We ran harmonic transition-state theory on rev-vdW-DF2 on the dissociation of adsorbed MoO2I into adsorbed MoOI and O on O-precovered Mo(110) (6.2 O atoms per nm²) (periodic surface cell of 1.12 square nanometres) (remark: this method missed its lab check on clean surfaces' barriers; the layer rearranges into a higher form than its reference, and a lower one may exist) and found that its base-10 logarithm of the forward reaction rate constant in s⁻¹ at 200 °C is 8.0, its base-10 logarithm of the forward reaction rate constant in s⁻¹ at 300 °C is 8.9 and its base-10 logarithm of the forward reaction rate constant in s⁻¹ at 400 °C is 9.5.

We ran harmonic transition-state theory on RPBE//rev-vdW-DF2 on the reaction cyclo[CH2CH2CH2CHCH]* → cyclo[CH2CH2CHCHCH]* + H* on Rh(100) and found that its base-10 logarithm of the forward reaction rate constant in s⁻¹ at 200 °C is 9.9, its base-10 logarithm of the forward reaction rate constant in s⁻¹ at 300 °C is 10.5, its base-10 logarithm of the forward reaction rate constant in s⁻¹ at 400 °C is 10.9, its log10(k_rev/s⁻¹) at 300 °C, per site at unit coverages is 7.7 and its log10 γ at 300 °C, γ = reaction probability per gas-surface collision is -4.7.

When CH2C(O)CHC(CH)O* + O* → CHC(O)CHC(CH)O* + OH* on Ir(100) is calculated with harmonic transition-state theory on RPBE//rev-vdW-DF2, the log10 k_fwd (s⁻¹ per site, unit coverages) at 200 °C is 1.0, the log10 k_fwd (s⁻¹ per site, unit coverages) at 300 °C is 3.1, the log10 k_fwd (s⁻¹ per site, unit coverages) at 400 °C is 4.6 and the log10(k_rev/s⁻¹) at 300 °C, per site at unit coverages is 1.1.

When the reaction Ru(Me-amd)2(CO)2* → Ru(CH3NC(CH3)NCH2)(Me-amd)(CO)2* + H* on Ru(10-15) precovered with 5.9 NH per nm² (1.69 nm² cell, Me-amd: N,N'-dimethylacetamidinate) is calculated with harmonic transition-state theory on rev-vdW-DF2 (remark: this method missed its lab check on clean surfaces' barriers; the layer rearranges into a higher form than its reference, and a lower one may exist; the search may have missed a lower arrangement of the layer; may be too fast, as any rise to the separated fragments isn't counted), the base-10 logarithm of the forward reaction rate constant in s⁻¹ at 200 °C is 6.9, the base-10 logarithm of the forward reaction rate constant in s⁻¹ at 300 °C is 8.1, the base-10 logarithm of the forward reaction rate constant in s⁻¹ at 400 °C is 8.9 and the common logarithm of the reaction probability per surface collision from the gas phase at 300 °C, layer blocking not included is 0.0.